Computed values

According to r2SCAN with HSE06 band edges, Er on the C site in 4H-carborundum in No. 186 (Wyckoff 2a site, 4-fold coordinated by Si, mean neighbour distance 1.89 Å) (remark: such peaks were too low in GaN; this method missed its lab check on levels) has an emission peak energy for radiative hole capture in charge state -1 of 2.26 eV.
According to r2SCAN with HSE06 band edges, H on As's site in cubic BAs in F-43m (remark: a lower state may be missing; such peaks were too low in GaN) has an emission peak energy for radiative hole capture in charge state -1 of 0.85 eV.
According to r2SCAN with HSE06 band edges, As on N's site in Si2ON2 in Cmc21 (remark: such peaks were too low in GaN) has an emission peak energy for radiative hole capture in charge state -2 of 2.90 eV.
At the r2SCAN+rVV10 with HSE06 band edges level, Sn on the W site in 2H-tungsten(IV) sulfide in No. 194 (remark: such peaks were too low in GaN) shows an emission peak energy for radiative hole capture in charge state -2 of 1.03 eV.
According to r2SCAN with HSE06 band edges + a polaron self-interaction correction, B on Al's site in alpha-AlF3 in R-3c (remark: such peaks were too low in GaN) has an emission peak energy for radiative electron capture in charge state +1 of 4.65 eV.
At the r2SCAN with HSE06 band edges level, Sc on the Ge site in tetragonal GeSi₃ in No. 115 (alloy with an ordered atomic arrangement) (remark: a charge may not be stable; such peaks were too low in GaN; this method missed its lab check on levels) shows an emission peak energy for radiative electron capture in charge state 0 of 0.38 eV.
According to r2SCAN with HSE06 band edges + a polaron self-interaction correction, Al on Si's site in ZrSiO4 in I41/amd (remark: such peaks were too low in GaN; this method missed its lab check on levels) has an emission peak energy for radiative electron capture in charge state 0 of 4.29 eV.
According to r2SCAN with HSE06 band edges + a polaron self-interaction correction, Sr on the Al site in sapphire (aluminum(III) oxide) (remark: such peaks were too low in GaN; this method missed its lab check on levels) has an emission peak energy for radiative electron capture in charge state 0 of 4.42 eV.